First-principles data

PBEsol gives Ta2Cu (I4/mmm) a lowest optical phonon at the zone centre (negative if imaginary) of 96.45 cm⁻¹.
PBEsol+SOC predicts that BaAl2S4 (I422) has a lowest optical phonon at the zone centre (negative if imaginary) of 45.68 cm⁻¹.
r²SCAN gives BaSrMgP2 (Cm) a mean distance from Ba to its 7 nearest neighbours of 3.332 Å and a mean distance from Sr to its 7 nearest neighbours of 3.254 Å.
TM gives Cd4SnSe3Te2 (R3m) (on the lattice of Pb4SnSe3Te2) (remark: doubtful: a control may not isolate what it is meant to, or may not be quite as described) a calculated smallest direct gap of 0.381 eV.